First-principles data

r2SCAN gives Rb3TaTe2Po2 (Fmm2, No. 42) an electron effective mass of 0.90 electron masses.
r2SCAN+D3(BJ) predicts that YHf2TaO8 (I-4m2) (remark: doubtful) has an electron effective mass of 1.39 electron masses.
TPSS predicts that Al3PAs2 (I-4m2, No. 119) (remark: doubtful) has an electron effective mass of 0.32 electron masses.
PBEsol gives LaYSe3 (Pnma, No. 62) (remark: doubtful: two programs disagree under PBEsol) an electron effective mass of 1.06 electron masses.
r2SCAN gives Ca5AsP7 (Cm, No. 8) an electron effective mass of 0.48 electron masses.
PBEsol predicts that CsTlI2 (R3m) has an electron effective mass of 0.37 electron masses.
vdW-DF3-opt2 gives ordered AlP0.8As0.2 (Imm2, No. 44) (remark: doubtful) an electron effective mass of 0.32 electron masses.
LDA gives K5H4F (R-3m, No. 166) an electron effective mass of 0.52 electron masses.
HSE06 predicts that HgSiF6 (R-3, No. 148) has an electron effective mass of 0.70 electron masses.
r2SCAN predicts that CdAl2SeTe3 (P1, No. 1) has an electron effective mass of 0.21 electron masses.
AK13 predicts that PbCd3Se2Te2 (Amm2, No. 38) has an electron effective mass of 0.38 electron masses.
PBEsol predicts that Zr2TiSiO8 (Imm2, No. 44) (remark: doubtful) has an electron effective mass of 1.56 electron masses.